First-principles data

compound	space group	case	functional	remark	net moment [μB per atom]
tetragonal Mn2Fe5Co(100)	I4mm, tetragonal	d_slab = 3.9 Å	GGA-PBEsol	doubtful	1.7
cubic Cs2NaCrF6(110)	Fm-3m, cubic	d_slab = 6.1 Å	r²SCAN	-	0.3
orthorhombic MnCo2(001)	Cmcm, orthorhombic	d_slab = 3.9 Å	PBEsol+SOC	-	0.8
SrCuMnTe3	P21/m	(010) surface, 8.3 Å film	HISS	-	0.7
orthorhombic CoNi3Al3(100)	Imm2, orthorhombic	d_slab = 5.3 Å	r²SCAN	-	0.3
CoCu3Al4	P4/mmm	(110) surface, 4.1 Å film	HSE	-	0.2
orthorhombic Mn4GaAl(100)	Cmmm, orthorhombic	d_slab = 5.8 Å	HISS	-	2.6
tetragonal KMoPO5Cl(100)	P4/nmm, tetragonal	d_slab = 6.4 Å	r2SCAN+rVV10	-	0.1
CrNi5	P-62m	(10-10) surface, 3.7 Å film	HISS	-	1.5
rhombohedral Fe3Co3Ni	R3m, rhombohedral	-	r²SCAN	-	2.1
orthorhombic Fe3CoNi2Ge3	Amm2, orthorhombic	-	HSE	-	1.1
tetragonal Sr2Cu2CoO2Se2(100)	I4/mmm, tetragonal	d_slab = 3.9 Å	LDA+SOC	-	0.3
CuSiF6	P-1	-	GGA-PBEsol	-	0.1
trigonal RbFeO6I(11-20)	P312, trigonal	d_slab = 5.0 Å	GGA-PBEsol	-	0.4
cubic RuCo2Al(110)	Fm-3m, cubic	d_slab = 4.1 Å	GGA-PBEsol	-	0.7
monoclinic HfVS2Se2	Pm, monoclinic	free-standing 2D crystal, 2 layers thick	LDA	-	0.2